Simulation summary

At the r²SCAN level, RbZnP (space group P6₃/mmc) (carriers: holes, per-atom: 0.05) shows a SC transition temperature (r2SCAN, hole-doped, 0.05 h⁺/atom) of 0.0 K, a superconducting Tc from an anisotropic r2SCAN calculation at a hole concentration of 0.05 per atom of 0.0 K, an electron-phonon coupling strength calculated with r2SCAN at a hole concentration of 0.05 per atom of 0.29 and an ω_log (r2SCAN, 0.05 holes/atom) of 20.0 meV.